| Formula | Symmetry | Theory | net spin moment [μB/atom] |
|---|---|---|---|
| cesium chromate | No. 62 | r²SCAN | 0.00 |
| CaZrAs2 | I41/amd | r²SCAN | 0.00 |
| AsSZr | No. 71 | r2SCAN+rVV10 | 0.00 |
| RhZn₄ | No. 87 | r²SCAN | 0.00 |